First-principles data

At the Boltzmann equation in the hybrid HSE06 level, FeMnY2O6 in P21/c (remark: without scattering by spins, k-mesh untested) shows a ratio of the largest to the smallest principal lattice thermal conductivity at 300 K calculated with the HSE06 hybrid functional of 1.39, a smallest eigenvalue of the HSE06 κl tensor at 300 K of 3.20 W/(m K) and an orientationally averaged κph at T = 300 K from the BTE with HSE06 force constants of 3.75 W/(m K). At the r2SCAN level, a (100)-oriented In6Ba4O13 surface in Iba2 shows an ionization potential of 5.5 eV.